Simulation summary

Task: estimate the GGA-PBEsol result for scandium trialuminide in Pm-3m (L12 phase, uniaxially strained perpendicular to the (111) planes, in-plane lattice constrained).
Answer: true stress in tension at 1.2% strain 2.27 GPa, true stress in tension at 3% strain 5.24 GPa, true stress in tension at 6% strain 9.10 GPa, true stress in tension at 9% strain 11.9 GPa, true stress in tension at 12% strain 14.0 GPa and true stress in tension at 15% strain 15.2 GPa